First-principles data

InYAlN$_3$ in P2$_1$ was studied in GW (G0W0 from PBE), where its calculated smallest direct gap equals 3.227 eV.
Within HSE06@PBE, In$_4$GaP$_5$ in Imm2 (-3.6% strain along the [001] axis, no transverse cell relaxation) is found to have a calculated smallest direct gap of 1.560 eV. Experiment gives unstrained Ga0.2In0.8P (alloy, F-43m) a band gap of 1.54 eV (single crystal, 300 K, direct, absorption).